Computed values

Q: What does HSE06 give for TlBi₄Cu₃W₈O₃₂ [P1̄, #2]?
A: The theoretical band gap Eg is 2.4 eV.

Q: What does HSE06+TS (on r2SCAN+rVV10's structures) give for orthorhombic palladium disulfide [Pbca, #61] (scheme: MBD-FI, parts: layers)?
A: The interlayer binding energy at the HSE06+TS level is 20.3 meV Å⁻².

Q: What does r²SCAN give for the (010) surface of Rh16W7SeO48 [Fmmm]?
A: The surface formation energy is 1.2 J m-2.

Task: estimate the r²SCAN result for YCu₂Al₅ intermetallic [Immm, #71].
Answer: spin polarization P of the electric current (P < 0 for minority spin) 0.00 %, minimum plasma frequency over all directions 4.26 eV, ωp (maximum over directions) 5.33 eV, resistivity–mean free path product 17.0 10⁻¹⁶ Ω m², ρλ along the best axis 14.1 10⁻¹⁶ Ω m² and (ρλ)_max (worst axis) 20.4 10⁻¹⁶ Ω m²